{"compound": "SiSe2", "space_group": "P21/c, #14", "system": "Si-site As (As_Si), crystallographic site 4e at (0.36, 0.2, 0.36), synthesis conditions most favoring the defect", "method": "r2SCAN+rVV10 with HSE06 band edges", "defect formation energy ΔH_D,q (q = +1, E_F = E_V) [eV]": -0.21, "defect formation energy ΔH_D,q (q = 0, E_F = E_V) [eV]": 0.90, "defect formation energy ΔH_D,q (q = -1, E_F = E_V) [eV]": 2.52}
{"compound": "polar orthorhombic ZrO2", "system": "interstitial Ni (Ni_i), growth conditions most conducive to defect formation", "method": "r2SCAN with HSE06 band edges", "remark": "further charges may be stable", "defect formation energy ΔH_D,q (q = +4, E_F = E_V) [eV]": -4.69, "defect formation energy ΔH_D,q (q = +3, E_F = E_V) [eV]": -3.86, "defect formation energy ΔH_D,q (q = +2, E_F = E_V) [eV]": -2.61, "defect formation energy ΔH_D,q (q = +1, E_F = E_V) [eV]": -0.12, "defect formation energy ΔH_D,q (q = 0, E_F = E_V) [eV]": 3.68, "defect formation energy ΔH_D,q (q = -1, E_F = E_V) [eV]": 8.56}
{"compound": "X1-La2SiO5", "system": "interstitial H (H_i), growth conditions most conducive to defect formation", "method": "r2SCAN with HSE06 band edges", "remark": "further charges may be stable", "defect formation energy ΔH_D,q (q = +1, E_F = E_V) [eV]": -1.95, "defect formation energy ΔH_D,q (q = -1, E_F = E_V) [eV]": 5.82}
{"compound": "ZnSnAsP", "space_group": "I212121, #24", "system": "P vacancy (V_P), growth conditions most conducive to defect formation", "method": "r2SCAN with HSE06 band edges", "remark": "further charges may be stable", "defect formation energy ΔH_D,q (q = 0, E_F = E_V) [eV]": 1.35, "defect formation energy ΔH_D,q (q = -1, E_F = E_V) [eV]": 2.05}
{"compound": "Na6MgS4", "space_group": "P63mc, #186", "system": "Mg-on-Na antisite (Mg_Na), 6c site (0.15, 0.85, 0), most favorable growth conditions for this defect", "method": "r2SCAN with HSE06 band edges", "defect formation energy ΔH_D,q (q = +1, E_F = E_V) [eV]": -2.45, "defect formation energy ΔH_D,q (q = 0, E_F = E_V) [eV]": 1.04, "defect formation energy ΔH_D,q (q = -1, E_F = E_V) [eV]": 5.21}
{"compound": "chalcopyrite ZnSiAs2", "system": "As self-interstitial (As_i), growth conditions most conducive to defect formation", "method": "r2SCAN with HSE06 band edges", "defect formation energy ΔH_D,q (q = +3, E_F = E_V) [eV]": 3.17, "defect formation energy ΔH_D,q (q = +2, E_F = E_V) [eV]": 2.87, "defect formation energy ΔH_D,q (q = +1, E_F = E_V) [eV]": 2.72, "defect formation energy ΔH_D,q (q = 0, E_F = E_V) [eV]": 3.49, "defect formation energy ΔH_D,q (q = -1, E_F = E_V) [eV]": 4.55, "defect formation energy ΔH_D,q (q = -2, E_F = E_V) [eV]": 7.02}
{"compound": "MgSeO3", "space_group": "Pnma, #62", "system": "O-site S (S_O), 8d site (0.18, 0.08, 0.36), growth conditions most favorable to the defect", "method": "r2SCAN with HSE06 band edges", "remark": "further charges may be stable", "defect formation energy ΔH_D,q (q = +3, E_F = E_V) [eV]": 2.41, "defect formation energy ΔH_D,q (q = +2, E_F = E_V) [eV]": 2.57, "defect formation energy ΔH_D,q (q = +1, E_F = E_V) [eV]": 3.77, "defect formation energy ΔH_D,q (q = 0, E_F = E_V) [eV]": 4.73}
{"compound": "Mg2CdTe3", "space_group": "Cc, #9", "system": "Mg-site Al (Al_Mg), lattice site 4a (0 0.08 0), growth environment most favourable for its incorporation", "method": "r2SCAN+rVV10 with HSE06 band edges", "defect formation energy ΔH_D,q (q = +1, E_F = E_V) [eV]": -1.29, "defect formation energy ΔH_D,q (q = -1, E_F = E_V) [eV]": 3.84}
{"compound": "SrAl2O4", "space_group": "P21, #4", "system": "O-site F (F_O), lattice site 2a (0.1 0.51 0.73), growth environment most favourable for its incorporation", "method": "r2SCAN with HSE06 band edges", "defect formation energy ΔH_D,q (q = +1, E_F = E_V) [eV]": -2.93, "defect formation energy ΔH_D,q (q = -1, E_F = E_V) [eV]": 7.66}
{"compound": "Sr6Al7O16F", "space_group": "I-42d, #122", "system": "F vacancy (V_F), growth conditions most conducive to defect formation", "method": "r2SCAN with HSE06 band edges", "remark": "further charges may be stable", "defect formation energy ΔH_D,q (q = +1, E_F = E_V) [eV]": -4.93, "defect formation energy ΔH_D,q (q = 0, E_F = E_V) [eV]": 0.24}
{"compound": "Sr3In2P4", "space_group": "Pnnm, #58", "system": "In vacancy (V_In), growth conditions most conducive to defect formation", "method": "r2SCAN+rVV10 with HSE06 band edges", "defect formation energy ΔH_D,q (q = +3, E_F = E_V) [eV]": 1.59, "defect formation energy ΔH_D,q (q = +2, E_F = E_V) [eV]": 1.45, "defect formation energy ΔH_D,q (q = +1, E_F = E_V) [eV]": 1.57, "defect formation energy ΔH_D,q (q = -1, E_F = E_V) [eV]": 3.38, "defect formation energy ΔH_D,q (q = -2, E_F = E_V) [eV]": 4.24, "defect formation energy ΔH_D,q (q = -3, E_F = E_V) [eV]": 5.13}
{"compound": "NbS3-I", "system": "S-site F (F_S), Wyckoff position 2i (0.04, 0.13, 0.84), at the chemical potential limit that most favours the defect", "method": "r2SCAN+rVV10 with HSE06 band edges", "defect formation energy ΔH_D,q (q = +1, E_F = E_V) [eV]": 0.55, "defect formation energy ΔH_D,q (q = 0, E_F = E_V) [eV]": 0.98, "defect formation energy ΔH_D,q (q = -1, E_F = E_V) [eV]": 1.76}